formula	system	method	remark	result
N_O defect in amorphous InGaZnO4 with a low mass density of 5.53 g cm⁻³	at an O site originally bonded to Ga at 1.83 Å, Zn at 1.98 Å, In at 2.16 Å, Zn at 2.49 Å	HISS	a learned potential made the glass; not checked against measurements, and a related check on crystals missed; a single hole may be bound too weakly; one site in one model	effective correlation energy U 1.20 eV
a Ge dangling bond (backed by two Si and one Ge) near the interface of SiO2 on relaxed Si0.75Ge0.25(001)	1.4 Å into the Si0.75Ge0.25 from interface 1	HISS	one site in one model; the same calculation in HSE06 failed its lab check on Si and SiC	effective correlation energy U (charge 0) 0.81 eV
self-trapped-hole peroxide center with net charge +2 in amorphous Ga-Zn mixed oxide ([Ga]:[Zn] = 2:1)	on atoms within a few Å of an O site at the top of the valence band, originally bonded to Zn at 1.81 Å, Zn at 1.84 Å, Zn at 1.91 Å	DFT-r2SCAN	a learned potential made the glass; not checked against measurements, and a related check on crystals missed; a single hole may be bound too weakly; one site in one model; the holes would rather be in the valence band	effective correlation energy U 0.36 eV
an interstitial O2 molecule in amorphous In-Ga-Zn oxide (In:Ga:Zn = 3:1:2)	at a site beside a void where it rests at charge 0 as a triplet O2 molecule, with O bonded to Zn at 2.48 Å, and O bonded to In at 2.46 Å	HISS	a learned potential made the glass; not checked against measurements, and a related check on crystals missed; one site in one model	effective correlation energy U 0.34 eV
interstitial O in amorphous In-Ga-Zn oxide (In:Ga:Zn = 1:1:2)	at a site where it rests at charge 0 as a peroxide ion, with O bonded to Ga at 1.97 Å, Ga at 2.05 Å, and O bonded to Ga at 1.92 Å, Zn at 1.95 Å	DD-PBE0	a learned potential made the glass; not checked against measurements, and a related check on crystals missed; a single hole may be bound too weakly; one site in one model; includes a lasting rearrangement of the glass	effective correlation energy U -0.88 eV
self-trapped-hole peroxide state (q = +2) in a-In-Ga-Zn-O with In:Ga:Zn = 1:3:2	on atoms within a few Å of an O site at the top of the valence band, originally bonded to Ga at 1.82 Å, Zn at 1.91 Å, Zn at 2.07 Å	HSE06 (relaxed in HSE06)	a learned potential made the glass; not checked against measurements, and a related check on crystals missed; one site in one model	effective correlation energy U -0.50 eV
O_i in a-In-Ga-Zn-O (In:Ga:Zn = 1:4:1)	at a site where it rests at charge 0 as a peroxide ion, with O bonded to Ga at 2.06 Å, In at 2.26 Å, Zn at 2.29 Å, and O bonded to Ga at 1.97 Å, In at 2.17 Å	DD-PBE0	a learned potential made the glass; not checked against measurements, and a related check on crystals missed; a single hole may be bound too weakly; one site in one model	effective correlation energy U -1.46 eV
dangling bond on a Si atom back-bonded to two Si atoms and one O atom near the HfO2/SiO2/Si(001) interface (model 2)	0.6 Å into the Si from interface 1, the upper (001) face of Si against SiO2	DFT-r2SCAN	one site in one model; the same calculation in HSE06 failed its lab check	effective correlation energy U (charge 0) 0.87 eV
interstitial H near the a-SiO2/a-InGaZnO4 interface	0.3 Å into the amorphous SiO2 from interface 2, bonded to 1 O at charge +1, bonded to 1 In + 1 Zn at charge -1	TASK	one site in one model; the H stays a proton, with its electrons on the stack's own atoms; a charge may be bound only by the small cell; its depth differs with its charge; the same calculation in HSE06 missed its lab check	effective correlation energy U (charge 0) -1.31 eV
O-vacancy defect near the Hf0.5Zr0.5O2(100) (orthorhombic)/SiO2 (amorphous) interface	4.4 Å into the amorphous SiO2 from interface 1, at a site bonded to 2 Si	HISS	one site in one model; not converged with the cell's size; the same calculation in HSE06 missed its lab check	effective correlation energy U (charge +1) 0.10 eV
interstitial O2 in amorphous In-Zn-O (In:Zn = 2:1)	at a site beside a void where it rests at charge 0 as a triplet O2 molecule, with O bonded to no metal, and O bonded to Zn at 2.27 Å, Zn at 2.45 Å	HISS	a learned potential made the glass; not checked against measurements, and a related check on crystals missed; one site in one model	effective correlation energy U -0.04 eV
unsaturated bond on a Si atom bonded to three C atoms, close to the interface of SiO2 on the polar faces of 4H-SiC, model 3	0.7 Å into the 4H-SiC from interface 1, the Si face, (0001), of 4H-SiC against SiO2	DFT-HSE06	one site in one model; this method failed its lab check	effective correlation energy U (charge 0) 1.30 eV